Computed values

Crystal; Case; Theory; Remark; Relative energy with respect to AbA BaB stacking [meV per unit cell]; van der Waals gap (distance between facing atomic planes) [Å]; Δφ (electrostatic potential in vacuum, above minus below) [mV]
a bilayer of H-WSeTe (Se-W-Te from the bottom) with its upper layer shifted 1/6 of the cell's long diagonal from AbA AcA stacking; sites lettered from the bottom, anions in capitals, AbA BaB is at 1/3; r²SCAN+rVV10; not checked against measurements; 52.88; 3.763; 1406.2